Relaxed structures from a DFT study of a Ge vacancy near the interface of HfO2/SiO2 on Si0.75Ge0.25(001) strained to Si

They can include metastable forms and reference structures, such as a clean host or a free molecule. Learned potentials proposed many of the starting structures, and made any amorphous part.

A periodic cell (Ge43H8Hf66O260Si200, charge +2), relaxed in HSE06:
577
Lattice="10.8885 10.8885 0 -10.8885 10.8885 0 1.0626 -0.3853 38.1647" pbc="T T T"
O -8.015 13.648 0.14
O 2.853 13.663 0.127
O -2.55 8.135 0.176
Si -1.39 9.268 0.207
Si -6.817 14.747 0.238
Si 4.061 14.753 0.229
O -2.553 19.02 0.183
Si -1.391 20.156 0.207
Si 2.018 7.061 0.286
Si -6.754 9.408 0.341
Si 4.099 9.387 0.281
Si 1.612 12.636 0.336
Si 2.047 17.965 0.295
Si 1.614 1.761 0.355
Si -3.666 6.989 0.417
Si -3.661 17.863 0.414
Si -1.724 3.576 0.508
Si -3.379 12.67 0.514
Si 7.52 12.694 0.496
Si -1.727 14.425 0.529
Si 0.272 8.142 1.504
Ge 2.861 10.953 1.534
Si 0.278 19.033 1.499
Si 3.082 5.513 1.647
Ge 5.611 8.187 1.646
Ge -8.05 10.947 1.574
Si 8.534 10.942 1.638
Si -5.193 13.661 1.634
Si 5.697 13.671 1.614
Si 3.082 16.393 1.644
Ge -5.241 8.185 1.711
Si -2.353 10.921 1.662
Ge -2.561 16.263 1.746
Ge 0.078 2.783 1.807
Ge -2.576 5.39 1.752
Ge 0.088 13.611 1.808
Si -6.57 12.257 2.947
Si 4.32 12.266 2.93
Si -1.049 17.674 2.948
Ge 1.592 4.238 3.037
Si -1.055 6.792 2.953
Si -9.361 9.521 2.984
Si 1.541 9.539 2.951
Ge 7.039 9.62 2.974
Ge 1.564 15.109 2.999
Si -3.966 4.096 3.145
Si -6.546 6.799 3.125
Si 4.356 6.793 3.112
Ge -3.791 9.612 3.062
Si -3.957 14.976 3.148
Si -1.109 1.292 3.185
Si -1.115 12.145 3.214
Ge 2.961 13.64 4.337
Ge -2.464 19.04 4.335
Si -2.541 2.711 4.425
Si -7.972 8.196 4.379
Si 2.933 8.241 4.354
Si -5.259 10.924 4.404
Si 5.63 10.94 4.367
Ge -7.944 13.612 4.375
Si -2.525 13.594 4.441
Si 0.206 16.395 4.439
Si -5.227 5.474 4.523
Si 0.17 5.541 4.479
Ge -2.353 8.139 4.467
Si -10.625 10.836 4.48
Si 0.312 10.816 4.506
Si -5.225 16.362 4.526
Si 1.599 6.888 5.723
Si -1.148 4.073 5.787
Si 4.263 4.106 5.775
Si -3.845 6.838 5.835
Si -6.604 9.544 5.774
Si 4.306 9.559 5.757
Si -9.295 12.242 5.808
Si -3.879 12.232 5.758
Si 1.611 12.286 5.782
Si 6.985 12.252 5.753
Si -1.148 14.987 5.781
Si 4.265 15 5.786
Si -3.83 17.721 5.817
Si 1.567 17.741 5.755
Si -1.141 20.396 5.772
Si -0.898 9.427 5.957
Si -2.49 5.454 7.145
Si 2.91 10.885 7.123
Ge 8.355 10.875 7.13
Ge 5.588 13.578 7.13
Si 0.208 2.709 7.162
Ge 2.883 5.5 7.183
Si -5.24 8.189 7.173
Si 5.662 8.191 7.151
Ge -2.468 10.84 7.16
Si -7.925 10.919 7.175
Ge -5.265 13.596 7.16
Si 0.212 13.62 7.152
Si -2.478 16.358 7.171
Ge 2.899 16.363 7.16
Ge 0.182 19.029 7.174
Ge 1.315 9.419 8.261
Si -1.155 1.346 8.519
Si 1.537 4.081 8.538
Si -6.583 6.812 8.539
Si 4.321 6.821 8.528
Ge -9.324 9.559 8.546
Si -1.166 12.281 8.525
Ge -3.9 15.019 8.538
Si 1.533 14.989 8.544
Ge -3.916 4.089 8.574
Si -3.896 9.536 8.555
Si 7.003 9.525 8.554
Si 4.249 12.217 8.582
Si -6.601 12.252 8.585
Si -1.167 17.681 8.597
Si -1.31 6.669 8.745
Ge 2.838 8.155 9.824
Si 0.093 10.825 9.832
Si 2.945 2.784 9.901
Si 5.615 5.466 9.946
Si 8.351 8.172 9.936
Si -5.208 10.915 9.938
Si 5.663 10.892 9.915
Si 11.027 10.877 9.911
Ge 8.348 13.55 9.948
Si 2.923 13.659 9.886
Si 0.198 16.325 9.948
Si 5.602 16.346 9.944
Si 0.234 5.421 9.962
Ge -7.933 8.164 9.957
Si -2.57 8.209 9.969
Ge -2.555 13.595 9.956
Si 1.542 1.387 11.119
Si 1.538 12.211 11.065
Si 4.291 9.536 11.206
Si -1.229 4.098 11.282
Si -3.936 6.795 11.296
Si 1.548 6.809 11.326
Si 6.974 6.82 11.273
Si -6.524 9.55 11.282
Si 9.682 9.531 11.343
Si -1.197 14.994 11.28
Si 1.551 17.683 11.322
Si 4.296 4.109 11.352
Si -1.209 9.54 11.357
Si -3.902 12.226 11.397
Si 6.971 12.203 11.393
Si 4.283 14.976 11.351
Ge 0.166 2.65 12.535
Ge -7.943 10.987 12.502
Ge 2.93 10.966 12.484
Ge 0.142 13.485 12.495
Ge -2.579 5.461 12.702
Si 2.969 5.532 12.698
Si 0.183 8.166 12.68
Ge 5.627 8.17 12.696
Ge -2.576 16.353 12.693
Si 2.957 16.404 12.696
Si 0.193 19.055 12.672
Ge -5.223 8.187 12.755
Si 8.318 10.844 12.786
Si -2.577 10.854 12.802
Si -5.245 13.613 12.762
Si 5.64 13.603 12.754
Ge 1.541 14.912 13.834
Ge 1.548 4.075 13.871
Si -9.261 9.582 13.858
Si 1.625 9.574 13.863
Si 4.261 12.196 14.049
Si 9.746 12.193 14.044
Si -1.167 6.839 14.075
Si -6.62 12.214 14.068
Si -1.135 12.182 14.053
Si -1.156 17.722 14.066
Si 4.219 6.906 14.179
Si -3.924 14.978 14.155
Si 6.956 14.97 14.16
Si 4.212 17.785 14.182
Ge 6.999 9.493 14.31
Ge -3.869 9.507 14.353
Si 2.62 2.498 15.225
Si 0.004 5.197 15.224
Si 2.615 13.368 15.217
Si 0.01 16.061 15.194
Si 0.532 0.165 15.282
Si -2.201 2.944 15.315
Si -7.653 8.765 15.34
Si 3.237 8.76 15.344
Si 0.527 11.04 15.291
Si -2.202 13.831 15.31
Si 5.823 5.744 15.449
Si -5.852 10.414 15.386
Si 5.038 10.404 15.371
Si -5.07 5.745 15.452
Si -2.651 7.816 15.637
Si 8.241 7.809 15.62
O 1.538 1.376 15.699
O 1.543 12.243 15.709
O -1.099 4.085 15.756
O -1.096 14.966 15.752
O -3.838 6.73 15.863
O 7.054 6.728 15.862
H 0.766 5.802 16.332
H 0.805 16.646 16.292
O 3.033 3.295 16.567
O -2.728 13.059 16.644
O 8.163 13.061 16.648
O 3.031 14.175 16.554
O 0.288 10.222 16.688
O 0.293 21.129 16.682
O 2.46 8.642 16.808
H -5.604 10.837 16.792
H 5.294 10.845 16.77
O 2.46 19.538 16.803
O 5.103 5.402 16.863
O 5.102 16.287 16.865
O -2.003 8.054 17.12
O -2.004 18.947 17.107
Si 1.264 9.352 17.675
Si 1.264 20.252 17.669
O -4.424 14.426 18.002
O 6.47 14.431 18.007
Si 2.573 3.373 18.119
Si -3.041 13.595 18.145
Si 2.572 14.254 18.107
O -0.848 16.796 18.136
O 1.057 3.98 18.226
O -0.86 5.9 18.154
Si 7.849 13.594 18.15
O 1.057 14.863 18.218
Si 5.308 4.634 18.267
Si 5.307 15.52 18.27
O 0.317 19.138 18.349
Si -1.11 7.485 18.367
O 0.321 8.236 18.358
Si -1.109 18.379 18.353
O -1.673 3.463 18.617
O -1.677 14.361 18.607
O -8.238 12.782 18.73
O 2.649 12.774 18.718
O 3.82 4.2 18.77
Si -0.399 4.48 18.81
O -8.938 10.264 18.816
O 1.948 10.257 18.82
O 3.818 15.078 18.763
Si -0.398 15.373 18.797
O -3.448 12.394 19.116
O 7.434 12.391 19.116
O -4.951 5.546 19.442
O 5.946 5.544 19.439
Si -8.843 11.638 19.68
Si 2.046 11.635 19.676
O -1.88 7.737 19.79
O -1.878 18.623 19.779
O 0.543 1.252 20.044
O 0.543 12.139 20.041
O -4.241 10.074 20.126
O 6.646 10.072 20.126
O -0.19 4.711 20.376
Si -3.376 11.433 20.405
Si 7.511 11.431 20.405
O -0.193 15.603 20.364
O -1.782 11.145 20.592
O 9.105 11.145 20.59
Si -4.518 5.181 20.965
O -7.977 11.46 21.02
O 2.913 11.463 21.016
Si -4.517 16.067 20.964
Si -0.521 1.022 21.214
O -3.079 4.524 21.238
Si -0.518 11.911 21.212
O -3.078 15.41 21.239
Si -1.704 7.981 21.389
Si -1.701 18.868 21.38
Hf -4.905 8.796 21.459
Hf 5.983 8.794 21.459
O -5.626 15.048 21.591
O 5.263 15.047 21.594
O -4.523 6.656 21.655
O 6.366 6.654 21.653
O 3.234 5.757 21.829
O -0.539 8.938 21.765
O -3.836 12.095 21.793
O 7.053 12.093 21.794
O 3.236 16.646 21.829
O -0.536 19.824 21.757
Hf -1.194 4.454 21.996
O -6.747 8.225 22.035
O 4.14 8.224 22.031
O -0.869 13.296 22.05
Hf -1.19 15.344 21.989
O -0.872 2.406 22.053
O -1.588 6.567 22.229
O -3.049 8.556 22.198
O 7.843 8.554 22.191
O -1.586 17.455 22.221
O 2.842 3.144 22.329
O 1.546 7.704 22.309
O 2.841 14.034 22.327
O 1.547 18.591 22.308
Si 3.873 4.369 22.356
Si 3.873 15.257 22.356
Si 3.006 7.188 22.53
O 0.133 11.16 22.492
O 11.016 11.158 22.494
Si 3.006 18.076 22.531
O -5.491 10.258 22.736
O 5.4 10.256 22.737
Hf -7.763 11.922 22.936
Hf 3.125 11.923 22.933
O 0.375 4.8 23.308
Hf 0.688 9.232 23.289
O 0.377 15.689 23.305
Hf 0.686 20.119 23.286
O -8.308 9.957 23.44
O 2.583 9.958 23.438
Hf -3.327 6.634 23.489
Hf -3.324 17.521 23.484
Hf -4.322 11.734 23.686
Hf 6.566 11.733 23.686
O -6.01 12.823 23.735
O 4.878 12.821 23.733
O 1.571 1.816 23.874
O 1.572 12.705 23.875
O 3.828 4.6 24.009
O -4.432 5.008 23.986
O 3.827 15.487 24.009
O -4.43 15.896 23.985
Hf -0.465 1.538 24.112
O -2.047 4.86 24.103
Hf -0.464 12.428 24.11
O -2.046 15.749 24.099
O 3.339 7.212 24.202
O -5.022 7.606 24.203
O 5.868 7.606 24.2
O -2.495 12.87 24.16
O 8.393 12.869 24.161
O 3.338 18.099 24.203
Hf 1.831 3.826 24.335
Hf -6.459 9.193 24.289
Hf 4.431 9.193 24.289
Hf 1.831 14.715 24.335
O 0.561 7.825 24.819
O 0.561 18.713 24.817
Hf -0.476 6.029 24.889
O -2.173 7.435 24.942
O -0.256 10.61 24.895
O 10.632 10.608 24.896
Hf -0.476 16.917 24.888
O -2.172 18.323 24.94
Hf 5.03 5.916 25.15
O -4.681 10.152 25.053
O 6.208 10.151 25.054
O -7.189 11.216 25.225
O 3.699 11.215 25.227
Hf -3.402 14.493 25.175
Hf 7.485 14.493 25.177
Hf 5.028 16.803 25.152
O 0.106 3.06 25.418
O 0.105 13.949 25.417
O 1.364 5.48 25.613
O 1.363 16.368 25.613
O -4.325 12.563 25.686
O 6.562 12.563 25.686
Hf -6.363 13.075 25.868
Hf 4.524 13.074 25.866
O 2.701 3.003 26.05
O 2.7 13.892 26.05
O -5.316 14.894 26.092
O 5.571 14.893 26.093
Hf 2.144 7.312 26.169
O -7.192 8.77 26.185
O 3.697 8.77 26.186
Hf 2.143 18.201 26.169
O -4.202 6.265 26.49
O 6.687 6.264 26.489
O 3.742 6.023 26.668
O -2.287 9.762 26.679
O 8.6 9.762 26.678
O 3.741 16.912 26.67
O -1.112 5.991 26.766
O -1.112 16.88 26.765
Hf -2.597 7.576 26.942
Hf 8.292 7.575 26.94
Hf -0.369 10.425 26.949
Hf 10.519 10.424 26.949
Hf -4.07 10.638 26.913
Hf 6.818 10.637 26.914
O 1.448 0.769 27.022
O 1.271 9.116 27.032
O 1.449 11.658 27.023
O 1.27 20.004 27.032
O -2.915 3.749 27.072
Hf -7.878 10.466 27.07
Hf 3.01 10.466 27.071
O -2.914 14.636 27.071
O -0.967 1.452 27.204
O -0.967 12.341 27.205
Hf 0.928 2.707 27.318
Hf 0.927 13.596 27.318
O -6.208 11.783 27.509
O 4.68 11.785 27.509
O -4.389 8.818 27.723
O 6.501 8.816 27.723
Hf -4.388 4.916 28.059
Hf -4.388 15.801 28.057
O 1.926 6.891 28.226
O -0.921 7.927 28.181
O 1.925 17.779 28.226
O -0.922 18.815 28.18
O -3.638 12.021 28.342
O 7.251 12.022 28.341
O -0.512 3.908 28.364
O -0.512 14.797 28.365
O 2.234 3.777 28.482
Hf -2.026 13.381 28.539
Hf 8.863 13.381 28.538
O 2.234 14.666 28.483
Hf 3.369 5.464 28.649
O -5.989 14.562 28.632
O 4.899 14.565 28.634
O -2.871 6.168 28.708
Hf 3.368 16.353 28.652
O -2.871 17.055 28.707
Hf -0.939 5.854 28.903
Hf -0.939 16.743 28.903
O -5.682 6.394 29.008
O 5.208 6.392 29.007
O -8.124 9.706 29.031
O 2.765 9.706 29.032
O -0.274 10.322 29.031
O 10.614 10.321 29.032
Hf 0.824 8.505 29.133
Hf 0.825 19.394 29.133
Hf -5.302 12.762 29.361
Hf 5.586 12.764 29.358
O 0.916 1.862 29.528
O 0.913 12.751 29.528
Hf -5.123 8.331 29.552
Hf 5.767 8.327 29.552
O -3.6 14.346 29.572
O 7.29 14.348 29.571
O -5.497 10.475 29.809
O 5.394 10.473 29.805
O -7.164 12.388 30.068
O 3.725 12.389 30.066
O 0.166 6.934 30.277
O 0.165 17.824 30.277
Hf 2.353 2.964 30.363
O -1.634 12.748 30.431
O 9.256 12.749 30.43
Hf 2.351 13.852 30.364
O 2.887 5.102 30.537
O -3.512 8.218 30.541
O 7.378 8.213 30.54
O 2.884 15.99 30.54
Hf -7.294 10.357 30.681
Hf 3.6 10.356 30.679
Hf -0.003 11.367 30.742
Hf 10.886 11.368 30.741
O -1.349 4.633 30.928
O -1.349 15.521 30.929
O 0.904 9.352 31.043
O 0.909 20.242 31.043
O -6.479 8.476 31.061
O 4.413 8.475 31.063
O -5.033 13.366 31.412
O 5.856 13.369 31.408
Hf -2.964 14.117 31.556
Hf 7.924 14.119 31.554
O 1.942 0.842 31.777
O 1.067 3.68 31.831
O 1.944 11.727 31.769
O 1.066 14.566 31.834
Si -0.303 4.486 32.136
Si -3.174 8.41 32.104
Si 7.715 8.407 32.104
Si -0.304 15.373 32.137
O 3.517 3.386 32.224
O 3.515 14.273 32.224
O -3.811 4.913 32.258
Hf 0.271 7.856 32.293
O -3.813 15.8 32.255
Hf 0.273 18.744 32.292
O 2.4 7.208 32.425
O -1.716 7.849 32.369
O -1.006 10.98 32.446
O 9.882 10.978 32.443
O 2.4 18.096 32.425
O -1.714 18.737 32.368
O -3.423 9.952 32.493
O 7.465 9.95 32.49
Hf 2.518 5.182 32.611
Hf 2.517 16.07 32.615
Si -6.058 13.479 32.677
Si 4.831 13.479 32.672
O 0.354 5.805 32.778
O -3.065 12.597 32.816
O 7.823 12.596 32.811
O 0.355 16.693 32.779
O -4.376 7.586 32.922
O 6.514 7.585 32.922
O -7.671 9.837 32.867
O 3.218 9.835 32.867
O 4.738 5.948 33.112
Hf 4.062 7.948 33.117
Hf -6.826 7.95 33.114
Si -2.472 11.133 33.093
Si 8.415 11.132 33.088
O -6.641 12.01 33.067
O 4.249 12.007 33.057
O 4.738 16.838 33.113
Si -8.145 11.357 33.16
Si 2.745 11.356 33.152
O -1.098 3.58 33.258
Si -4.504 5.938 33.256
Si 6.385 5.936 33.254
O -1.102 14.468 33.258
O -5.457 14.19 34.021
O 5.433 14.191 34.014
O 0.311 8.697 34.1
O 0.311 19.585 34.099
O 1.932 0.778 34.488
O 1.927 11.666 34.475
O 2.441 5.19 34.58
O 2.449 16.089 34.585
O -3.694 5.842 34.674
O -2.614 10.944 34.72
O 8.274 10.946 34.715
O -3.692 16.725 34.671
Si -0.893 3.426 34.906
Si -0.892 14.31 34.907
O 3.429 7.603 34.986
O 3.429 18.508 34.983
O 0.631 2.879 35.269
O 0.635 13.769 35.261
O -1.613 7.451 35.432
O -1.612 18.335 35.426
O 3.499 2.521 35.532
O -1.257 4.894 35.467
Si -0.116 8.12 35.528
O -2.065 13.369 35.462
O 3.498 13.408 35.517
O 8.816 13.376 35.453
Si -5.766 13.667 35.542
Si 5.121 13.667 35.534
O -1.254 15.778 35.469
Si -0.117 19.007 35.526
Si 1.965 1.95 35.611
Si -2.397 6.051 35.631
Si 2.453 6.441 35.592
Si 1.966 12.836 35.599
Si -2.394 16.935 35.627
Si 2.46 17.343 35.594
Si -3.065 12.114 35.729
Si 7.819 12.119 35.719
O 6.21 12.449 35.679
O -4.674 12.452 35.691
O 0.953 6.973 35.91
O 0.955 17.863 35.91
O -0.064 9.195 36.787
O -5.435 14.657 36.808
O 5.451 14.656 36.797
O -0.071 20.081 36.784
O 1.873 1.267 37.085
O 2.864 5.862 37.069
O -3.02 5.994 37.137
O 1.875 12.14 37.065
O 2.887 16.783 37.069
O -3.017 16.876 37.131
H 5.819 9.568 37.242
O -2.763 11.642 37.242
O 8.124 11.657 37.233
H -5.02 9.598 37.314
H -0.145 3.654 37.374
H -0.141 14.47 37.386
O -6.774 7.903 38.031
O 4.04 7.91 37.994
